Simulation summary

compound; symmetry; functional; result
KSrScBr6; P-31c; r2SCAN+rVV10 shifted to the HSE06 gap; "RI at 589 nm (polarization ⊥ c) 1.80; refractive index along the c axis at 589 nm 1.78"
hexagonal Cs₂RuO₃; P6̄2c, no. 190; r2SCAN+rVV10 shifted to the HSE06 gap; "RI at 589 nm (polarization ⊥ c) 1.87; refractive index along the c axis at 589 nm 1.73"
triclinic C₁₂H₁₄N₁₀O; P1̄, no. 2; r2SCAN+rVV10 shifted to the HSE06 gap; "n(589 nm) at 34° from the a axis 1.61; refractive index at 589 nm for light polarized at 29° to b 1.94; principal refractive index at 589 nm (axis inclined 16° to c) 1.99"
Rb2Li14Pd3O14; Immm; r2SCAN shifted to the HSE06 gap; "refractive index along the a axis at 589 nm 2.21; refractive index at 589 nm for light polarized along b 2.15; refractive index along the c axis at 589 nm 2.23"
LiCeSnCl6; P-31c; r2SCAN+U shifted to the HSE06 gap; "RI at 589 nm (polarization ⊥ c) 1.83; refractive index along the c axis at 589 nm 1.81"
trigonal KTbSnCl₆; P3̄1c, no. 163; r2SCAN+rVV10 shifted to the HSE06 gap; "RI at 589 nm (polarization ⊥ c) 1.88; refractive index along the c axis at 589 nm 1.81"
orthorhombic Be₂MnBr₆; Ibam, no. 72; r2SCAN+U+rVV10 shifted to the HSE06 gap; "refractive index along the a axis at 589 nm 1.86; refractive index at 589 nm for light polarized along b 1.83; refractive index along the c axis at 589 nm 1.83"
monoclinic LiZnH₃; P2₁/m, no. 11; r2SCAN+rVV10 shifted to the HSE06 gap; "principal refractive index at 589 nm (axis inclined 21° to c) 1.91; n(589 nm) at 14° from the a axis 1.97; refractive index at 589 nm for light polarized along b 2.08"
orthorhombic Na₅PS₄F₂; Amm2, no. 38; r2SCAN shifted to the HSE06 gap; "refractive index along the a axis at 589 nm 1.86; refractive index at 589 nm for light polarized along b 1.87; refractive index along the c axis at 589 nm 1.87"
orthorhombic K₂RuOF₄; Pbam, no. 55; r2SCAN shifted to the HSE06 gap; "refractive index along the a axis at 589 nm 1.60; refractive index at 589 nm for light polarized along b 1.58; refractive index along the c axis at 589 nm 3.86"
Na3FeSe3; P21/c; r2SCAN shifted to the HSE06 gap; "refractive index at 589 nm for light polarized along b 2.49; principal refractive index at 589 nm (axis inclined 25° to c) 2.59; n(589 nm) at 55° from the a axis 2.61"
triclinic KAgS₂O₇; P1̄, no. 2; r2SCAN shifted to the HSE06 gap; "refractive index at 589 nm nearly normal to the ab plane 1.62; refractive index at 589 nm for light polarized at 12° to b 1.63; n(589 nm) at 19° from the a axis 1.64"
tetragonal Mg₁₄NiFeO₁₆; P4/mmm, no. 123; r2SCAN+U shifted to the HSE06 gap; "RI at 589 nm (polarization ⊥ c) 1.76; refractive index along the c axis at 589 nm 1.79"
rhombohedral RbCeZn₂Cl₈; R3̄, no. 148; r2SCAN+U shifted to the HSE06 gap; "RI at 589 nm (polarization ⊥ c) 1.65; refractive index along the c axis at 589 nm 1.66"
BiFeIn2O6; R3; r2SCAN+U shifted to the HSE06 gap; "RI at 589 nm (polarization ⊥ c) 2.45; refractive index along the c axis at 589 nm 2.40"
orthorhombic Sr₂MgNpS₅; Cmc2₁, no. 36; r2SCAN shifted to the HSE06 gap; "refractive index along the a axis at 589 nm 2.43; refractive index at 589 nm for light polarized along b 2.45; refractive index along the c axis at 589 nm 2.33"
orthorhombic Rb₂CuBr₂Cl₂; Cmce, no. 64; r2SCAN+rVV10 shifted to the HSE06 gap; "refractive index along the a axis at 589 nm 1.97; refractive index at 589 nm for light polarized along b 2.02; refractive index along the c axis at 589 nm 2.02"
monoclinic K₂Mg₂O₃; P2₁/c, no. 14; r2SCAN shifted to the HSE06 gap; "n(589 nm) at 39° from the a axis 1.66; principal refractive index at 589 nm (axis inclined 15° to c) 1.67; refractive index at 589 nm for light polarized along b 1.68"
tetragonal Ca₄P₂Te; I4̄2d, no. 122; r2SCAN+rVV10 shifted to the HSE06 gap; "RI at 589 nm (polarization ⊥ c) 3.08; refractive index along the c axis at 589 nm 3.11"
tetragonal NaClF₄; I4̄m2, no. 119; r2SCAN shifted to the HSE06 gap; "RI at 589 nm (polarization ⊥ c) 1.80; refractive index along the c axis at 589 nm 1.31"
monoclinic ZrIBr; P2₁/m, no. 11; r2SCAN+rVV10 shifted to the HSE06 gap; "refractive index along the c axis at 589 nm 2.56; refractive index at 589 nm for light polarized along b 3.15; refractive index along the a axis at 589 nm 3.56"
monoclinic Cd₂SnBr₆; C2/m, no. 12; r2SCAN+rVV10 shifted to the HSE06 gap; "n(589 nm) at 34° from the a axis 2.17; refractive index at 589 nm for light polarized along b 2.22; principal refractive index at 589 nm (axis inclined 44° to c) 2.26"
monoclinic Ba₂ScV₃O₁₁; P2₁/c, no. 14; r2SCAN shifted to the HSE06 gap; "refractive index at 589 nm for light polarized along b 2.00; refractive index along the c axis at 589 nm 2.01; index of refraction for 589 nm light polarized perpendicular to the bc-plane 2.05"
trigonal KTlPaCl₆; P3̄1c, no. 163; r2SCAN+rVV10 shifted to the HSE06 gap; "RI at 589 nm (polarization ⊥ c) 1.71; refractive index along the c axis at 589 nm 1.68"
monoclinic CsH₂Br₃; C2/c, no. 15; r2SCAN+rVV10 shifted to the HSE06 gap; "refractive index at 589 nm nearly normal to the ab plane 1.66; refractive index at 589 nm for light polarized along b 1.84; n(589 nm) at 6° from the a axis 1.90"
rhombohedral Sr₆YGa(BO₃)₆; R3̄, no. 148; r2SCAN shifted to the HSE06 gap; "RI at 589 nm (polarization ⊥ c) 1.73; refractive index along the c axis at 589 nm 1.74"
tetragonal BaAl₂Te₄; I422, no. 97; r2SCAN+rVV10 shifted to the HSE06 gap; "RI at 589 nm (polarization ⊥ c) 2.66; refractive index along the c axis at 589 nm 2.87"
triclinic C₆H₉F₆NdO₉; P1̄, no. 2; r2SCAN+rVV10 shifted to the HSE06 gap; "n(589 nm) at 38° from the a axis 1.48; principal refractive index at 589 nm (axis inclined 39° to c) 1.51; refractive index at 589 nm for light polarized at 15° to b 1.60"
orthorhombic BaSr₂ZrO₅; Immm, no. 71; r2SCAN shifted to the HSE06 gap; "refractive index along the a axis at 589 nm 1.96; refractive index at 589 nm for light polarized along b 1.94; refractive index along the c axis at 589 nm 1.96"
monoclinic Cs₄AsBr; C2/c, no. 15; r2SCAN+rVV10 shifted to the HSE06 gap; "n(589 nm) at 21° from the a axis 1.27; principal refractive index at 589 nm (axis inclined 53° to c) 2.09; refractive index at 589 nm for light polarized along b 2.31"
monoclinic Li₂GaAlSi₂O₈·2H₂O; P2₁, no. 4; r2SCAN shifted to the HSE06 gap; "principal refractive index at 589 nm (axis inclined 9° to c) 1.53; refractive index at 589 nm nearly normal to the bc plane 1.53; refractive index at 589 nm for light polarized along b 1.55"
tetragonal Tl₄CrI₆; P4/mnc, no. 128; r2SCAN+U+rVV10 shifted to the HSE06 gap; "RI at 589 nm (polarization ⊥ c) 2.49; refractive index along the c axis at 589 nm 2.48"